With PBEsol, we obtain for polar orthorhombic (Pca21) ZrO2 with Dy on 12.5% of the cation sites and compensating vacancies on 3.12% of the O sites (stress-free, one quasi-random Zr28Dy4O62 cell) (remark: not checked against measurements; a more distorted form of the stress-free polar phase is lower) an a lattice parameter of 5.273 angstrom, a b-axis lattice parameter of 5.093 angstrom and a unit-cell parameter c of 5.143 angstrom.
With r2SCAN+rVV10, we obtain for HNEtMe adsorbed on hydroxylated α-Al2O3(0001), with 15.3 bridging OH per nm² (coverage 0.73 per nm², intact) a q<sub>ads</sub> (Bader, net) of 0.02 e and a VL shift upon adsorption of -0.05 eV.